Simulation summary

Q: What does r²SCAN give for Sn2Mg2SiGeO10 (Cm, #8) (remark: doubtful: the cell and its end members may not have kept one structure)?
A: The mixing energy relative to MgSnGeO5 and MgSnSiO5 in the Amm2 structure is 1.195 meV/atom.